Computed values

Formula & System & Method & Remark & Result \\
\hline
free pair of neutral yttrium and hafnium atoms & lowest-energy state found, zero impact parameter, as a function of c.m. collision energy & scalar-relativistic PBE0 & not checked against measurements; lacks spin-orbit coupling, which matters here & closest-approach distance at 1 eV 1.986 Å; closest-approach distance at 3 eV 1.875 Å; closest-approach distance at 10 eV 1.681 Å; closest-approach distance at 30 eV 1.452 Å; closest-approach distance at 100 eV 1.176 Å \\
a 3-layer stack of InSe in AbbA BccB CaaC stacking & sites lettered from the bottom, anions in capitals, doped by two symmetric gates, carriers at 300 K, atoms held fixed & LDA & not checked against measurements & fraction of carriers in layer 1 from the bottom at an electron density of 1×10¹³ cm⁻² 0.31; fraction of carriers in layer 2 from the bottom at an electron density of 1×10¹³ cm⁻² 0.35; fraction of carriers in layer 3 from the bottom at an electron density of 1×10¹³ cm⁻² 0.34; fraction of carriers in layer 1 from the bottom at an electron density of 3×10¹³ cm⁻² 0.32; fraction of carriers in layer 2 from the bottom at an electron density of 3×10¹³ cm⁻² 0.34; fraction of carriers in layer 3 from the bottom at an electron density of 3×10¹³ cm⁻² 0.34 \\
amorphous 5:1:3 indium-gallium-zinc oxide & O atom (bonded to 1 In, 1 Ga and 1 Zn; 3.03 Å from the defect) at interstitial H (charge -1; as H on metal; nearest metals In at 1.8 Å, In at 2.3 Å, In at 2.4 Å, Zn at 2.7 Å and In at 3.4 Å) & r2SCAN & not checked against measurements; a learned potential made the glass; usually not the lowest form at this charge; includes a lasting rearrangement of the glass; without the cell's charged background, about 0.2 eV higher per unit of positive charge; with the core hole its sign may differ & O 1s binding energy shift in the initial-state approximation, relative to the O mean in the pristine film -0.68 eV; defect-induced initial-state shift in the O 1s binding energy of the same atom -0.04 eV \\
the CsCl-type RuAl(110) / 4 atomic planes of hcp Ru(0001) / CsCl-type RuAl(110) junction & listed from the bottom up, matched at 5:10:5 surface cells, strained by up to 3.2%, close-packed rows parallel & PBEsol & the same calculation in r2SCAN missed its lab check; an idealized interface & interfacial work of adhesion between Ru and the overlying RuAl 4.91 J/m2 \\
amorphous 1:3:2 indium-gallium-zinc oxide & Ga atom (bonded to 4 O; 2.98 Å from the defect) at an O vacancy holding two H (charge 0; as two H on metals; the missing O was bonded to 2 In and 1 Ga; nearest metals In at 1.8 Å, Ga at 1.8 Å, In at 2.3 Å, Ga at 3.1 Å and Ga at 3.2 Å) & r2SCAN & such values missed their lab check; a learned potential made the glass & ⁷¹Ga quadrupole coupling constant (C_Q) 14.4 MHz; asymmetry parameter η of the electric field gradient tensor 0.87 \\
β-Si3N4(0001) with surface group densities of 6.0 nm⁻² (OH) and 6.0 nm⁻² (NH) & reaction O-H* + MoO2(acac)2 → O-MoO(OH)(acac)2* (MoO2(acac)2 = bis(acetylacetonato)dioxomolybdenum), 1.50 nm² surface unit cell, gas-phase pressure of 10 Pa & transition-state theory on optB88-vdW//r2SCAN+rVV10 & r2SCAN+rVV10 missed its lab check on sticking probabilities; a higher saddle may lie on the way; an unconfirmed saddle; from a constrained structure, not a true saddle; the slab has a lower form; with estimated vibrations & base-10 logarithm of the unimolecular rate constant from the adsorbed state in s⁻¹ at 250 °C 0.7 \\
Sn-substituted Si3Ge (P-4m2, 2.08% of Si atoms replaced, dopant density 7.5×10²⁰ cm⁻³) & ordered alloy, periodic array of neutral dopants, site beside 2 Si and 2 Ge, at the undoped r2SCAN lattice, site symmetry mm2, no spin-orbit coupling & r2SCAN & the same calculation in HSE06 missed its lab check; another form is close in energy, and other methods may prefer it & theoretical change in the gap between the host-like VBM and CBM on doping -0.024 eV \\
hydroxylated (0001) surface of α-Al2O3 with a bridging OH density of 15.3 nm⁻² & C atom (in C3H8AlO2; bonded to 3 H and C; one of 2 alike) of the adsorbed product of the step O-AlMe(OiPr)* + H2O → O-Al(OH)(OiPr)* + CH4 (earlier: AlMe2(OiPr) monomer binds at O-H and loses Me as CH4), at a coverage of 0.73/nm² & HSE06 ΔSCF on r2SCAN+rVV10 geometries & not checked against measurements; the product may have lower forms & C 1s binding energy minus that of C bonded to 3 H and one C in gaseous AlMe2(OiPr) -1.26 eV \\